Relaxed structures from a DFT study of N on Se's site next to Re on W's site in WSe2 (P63/mmc); 2H polytype, at the measured lattice

They can include metastable forms, forms that only their symmetry keeps from distorting, and reference structures, such as a clean host or a free molecule. Many lattices were held, and may come from another functional. Learned potentials proposed many of the starting structures, and made any amorphous part.

A supercell with the defect (1 N, 1 Re, 47 Se and 23 W atoms), relaxed in r2SCAN:
72
Lattice="-9.846 5.6846 0 -9.846 -5.6846 0 3.282 0 12.96" pbc="T T T"
Se -8.197 -4.739 1.581
Se -13.119 -1.899 1.585
Se -9.837 -1.899 1.585
Se -6.556 -1.899 1.586
Se -3.277 -1.9 1.589
Se -14.759 0.944 1.584
Se -11.478 0.944 1.586
Se -8.197 0.944 1.585
Se -4.913 0.944 1.585
Se -1.633 0.947 1.59
Se -9.835 3.783 1.587
Se -6.555 3.786 1.58
W -14.761 -0.951 3.25
W -6.554 1.895 3.25
W -8.193 4.735 3.246
W -9.833 -3.793 3.253
W -6.555 -3.795 3.251
W -11.476 -0.951 3.252
W -1.629 -0.952 3.252
W -8.195 -0.95 3.252
W -4.914 -0.949 3.254
W -13.118 1.89 3.253
W -9.835 1.893 3.254
W -3.273 1.893 3.255
Se -8.196 -4.747 4.919
Se -13.122 -1.897 4.918
Se -9.836 -1.899 4.918
Se -6.556 -1.901 4.918
Se -3.273 -1.899 4.918
Se -14.762 0.942 4.918
Se -11.477 0.944 4.918
Se -8.194 0.946 4.919
Se -4.917 0.947 4.919
Se -1.63 0.943 4.919
Se -9.83 3.791 4.919
Se -6.561 3.79 4.917
Se -11.496 -0.944 8.03
Se -8.21 -0.934 8.031
Se -4.929 -0.941 8.031
Se -13.138 1.896 8.03
Se -3.278 1.893 8.034
Se -9.797 -3.842 8.056
Se -6.611 -3.842 8.056
Se -14.864 -0.96 8.075
Se -1.569 -0.956 8.055
Se -9.821 1.967 8.054
Se -6.598 1.987 8.074
N -8.207 4.742 8.738
W -8.206 -4.886 9.745
W -13.14 -1.901 9.699
W -9.842 -1.886 9.698
W -6.58 -1.887 9.698
W -3.283 -1.9 9.698
W -1.633 0.945 9.706
W -14.773 0.95 9.709
W -11.499 0.96 9.697
W -8.209 0.956 9.707
W -4.924 0.961 9.699
W -9.715 3.869 9.746
Re -6.686 3.861 9.768
Se -9.828 -3.788 11.365
Se -6.581 -3.791 11.365
Se -14.788 -0.958 11.36
Se -1.629 -0.956 11.365
Se -11.492 -0.941 11.359
Se -8.209 -0.94 11.37
Se -4.927 -0.942 11.36
Se -13.129 1.9 11.37
Se -9.849 1.917 11.364
Se -6.561 1.92 11.361
Se -3.276 1.893 11.369
Se -8.197 4.736 11.581

A supercell with the defect (1 N, 1 Re, 47 Se and 23 W atoms), relaxed in HSE06:
72
Lattice="-9.846 5.6846 0 -9.846 -5.6846 0 3.282 0 12.96" pbc="T T T"
Se -8.194 -4.74 1.592
Se -13.116 -1.901 1.596
Se -9.834 -1.9 1.596
Se -6.553 -1.9 1.596
Se -3.274 -1.901 1.599
Se -14.757 0.943 1.595
Se -11.475 0.942 1.596
Se -8.194 0.943 1.596
Se -4.91 0.942 1.596
Se -1.63 0.946 1.6
Se -9.833 3.782 1.597
Se -6.551 3.784 1.591
W -6.553 -3.796 3.249
W -14.758 -0.952 3.248
W -11.474 -0.952 3.25
W -8.192 -0.951 3.25
W -1.627 -0.953 3.249
W -6.551 1.893 3.248
W -8.191 4.733 3.243
W -9.83 -3.795 3.251
W -4.912 -0.951 3.251
W -13.115 1.889 3.25
W -9.832 1.891 3.251
W -3.269 1.891 3.253
Se -8.193 -4.749 4.904
Se -13.118 -1.898 4.903
Se -9.834 -1.899 4.903
Se -6.553 -1.902 4.903
Se -3.269 -1.9 4.903
Se -14.759 0.942 4.902
Se -11.474 0.943 4.904
Se -8.192 0.945 4.903
Se -4.914 0.945 4.903
Se -1.626 0.941 4.904
Se -9.829 3.789 4.902
Se -6.557 3.788 4.902
Se -11.499 -0.942 8.047
Se -8.214 -0.932 8.045
Se -4.932 -0.94 8.048
Se -13.141 1.898 8.044
Se -3.28 1.894 8.049
Se -9.801 -3.839 8.073
Se -6.613 -3.839 8.07
Se -14.868 -0.959 8.091
Se -1.573 -0.956 8.07
Se -9.825 1.967 8.068
Se -6.599 1.99 8.09
N -8.21 4.743 8.751
W -8.207 -4.89 9.746
W -13.147 -1.9 9.703
W -9.843 -1.883 9.701
W -6.586 -1.885 9.7
W -3.285 -1.901 9.701
W -1.637 0.947 9.709
W -14.775 0.952 9.711
W -11.504 0.963 9.7
W -8.21 0.957 9.71
W -4.927 0.966 9.702
W -9.713 3.872 9.747
Re -6.687 3.861 9.771
Se -14.794 -0.955 11.35
Se -11.496 -0.941 11.349
Se -4.931 -0.94 11.347
Se -9.829 -3.79 11.354
Se -6.585 -3.792 11.353
Se -1.629 -0.955 11.354
Se -8.212 -0.938 11.361
Se -13.133 1.902 11.361
Se -9.851 1.919 11.353
Se -6.565 1.923 11.35
Se -3.279 1.895 11.36
Se -8.198 4.735 11.569

A supercell with the defect (1 N, 1 Re, 47 Se and 23 W atoms), relaxed in PBEsol:
72
Lattice="-9.846 5.6846 0 -9.846 -5.6846 0 3.282 0 12.96" pbc="T T T"
Se -8.193 -4.737 1.574
Se -13.114 -1.898 1.58
Se -9.832 -1.896 1.58
Se -6.552 -1.896 1.58
Se -3.273 -1.898 1.582
Se -14.754 0.947 1.578
Se -11.475 0.945 1.581
Se -8.193 0.945 1.58
Se -4.908 0.946 1.579
Se -1.63 0.949 1.583
Se -9.832 3.783 1.579
Se -6.55 3.787 1.573
W -9.829 -3.791 3.25
W -6.551 -3.793 3.248
W -1.625 -0.95 3.248
W -14.756 -0.949 3.247
W -6.549 1.896 3.247
W -8.19 4.737 3.242
W -11.472 -0.949 3.25
W -8.191 -0.947 3.25
W -4.91 -0.948 3.252
W -13.115 1.892 3.251
W -9.831 1.894 3.251
W -3.268 1.894 3.254
Se -8.192 -4.745 4.917
Se -13.118 -1.895 4.92
Se -9.832 -1.897 4.92
Se -6.552 -1.899 4.919
Se -3.269 -1.897 4.919
Se -14.759 0.944 4.919
Se -11.474 0.946 4.92
Se -8.19 0.949 4.921
Se -4.913 0.948 4.92
Se -1.625 0.943 4.92
Se -9.828 3.791 4.917
Se -6.555 3.791 4.915
Se -11.501 -0.945 8.027
Se -8.214 -0.934 8.03
Se -4.932 -0.942 8.029
Se -13.144 1.894 8.03
Se -3.279 1.89 8.032
Se -9.801 -3.839 8.056
Se -6.613 -3.837 8.055
Se -14.866 -0.964 8.075
Se -1.576 -0.96 8.055
Se -9.831 1.962 8.052
Se -6.597 1.984 8.073
N -8.209 4.739 8.751
W -8.207 -4.883 9.747
W -13.143 -1.905 9.701
W -9.849 -1.887 9.7
W -6.582 -1.886 9.701
W -3.288 -1.9 9.701
W -14.78 0.949 9.713
W -1.636 0.943 9.708
W -11.504 0.956 9.7
W -8.214 0.957 9.709
W -4.925 0.958 9.701
W -9.721 3.863 9.749
Re -6.694 3.86 9.764
Se -9.831 -3.789 11.371
Se -6.586 -3.791 11.371
Se -14.797 -0.964 11.363
Se -1.632 -0.957 11.371
Se -11.498 -0.944 11.366
Se -8.213 -0.94 11.375
Se -4.93 -0.942 11.367
Se -13.134 1.899 11.375
Se -9.855 1.914 11.371
Se -6.564 1.923 11.364
Se -3.278 1.891 11.375
Se -8.201 4.734 11.589

A supercell with the defect (1 N, 1 Re, 47 Se and 23 W atoms), relaxed in RPBE:
72
Lattice="-9.846 5.6846 0 -9.846 -5.6846 0 3.282 0 12.96" pbc="T T T"
Se -8.196 -4.734 1.557
Se -13.118 -1.894 1.562
Se -9.835 -1.894 1.562
Se -6.555 -1.894 1.562
Se -3.275 -1.894 1.565
Se -14.757 0.949 1.561
Se -11.477 0.949 1.562
Se -8.196 0.95 1.561
Se -4.911 0.949 1.562
Se -1.631 0.953 1.566
Se -9.833 3.789 1.564
Se -6.554 3.791 1.557
W -8.191 4.741 3.247
W -9.83 -3.788 3.253
W -6.554 -3.79 3.251
W -14.759 -0.946 3.251
W -11.474 -0.945 3.251
W -8.192 -0.944 3.251
W -4.912 -0.944 3.253
W -1.626 -0.946 3.253
W -13.116 1.896 3.253
W -9.832 1.898 3.254
W -6.552 1.901 3.25
W -3.27 1.898 3.255
Se -8.194 -4.743 4.945
Se -13.12 -1.891 4.942
Se -9.834 -1.892 4.941
Se -6.554 -1.896 4.941
Se -3.27 -1.893 4.942
Se -14.76 0.948 4.941
Se -11.475 0.95 4.942
Se -1.626 0.948 4.943
Se -8.193 0.952 4.943
Se -4.915 0.952 4.942
Se -9.827 3.797 4.944
Se -6.559 3.796 4.943
Se -9.801 -3.845 8.033
Se -6.61 -3.842 8.032
Se -1.575 -0.963 8.031
Se -11.499 -0.948 8.006
Se -8.212 -0.94 8.009
Se -4.93 -0.947 8.006
Se -13.14 1.891 8.009
Se -3.279 1.887 8.011
Se -9.826 1.958 8.029
Se -6.597 1.979 8.049
Se -14.863 -0.967 8.051
N -8.208 4.736 8.717
W -8.206 -4.883 9.742
W -13.141 -1.906 9.7
W -9.847 -1.892 9.698
W -6.58 -1.892 9.698
W -3.285 -1.903 9.699
W -14.776 0.945 9.71
W -1.636 0.94 9.706
W -11.5 0.953 9.698
W -8.212 0.951 9.707
W -4.926 0.954 9.698
W -9.723 3.859 9.744
Re -6.687 3.854 9.76
Se -9.831 -3.793 11.388
Se -6.583 -3.794 11.388
Se -14.793 -0.967 11.382
Se -1.631 -0.961 11.389
Se -11.495 -0.948 11.385
Se -8.211 -0.946 11.394
Se -4.928 -0.946 11.385
Se -13.131 1.895 11.393
Se -9.851 1.91 11.389
Se -6.562 1.918 11.381
Se -3.278 1.887 11.393
Se -8.198 4.731 11.595
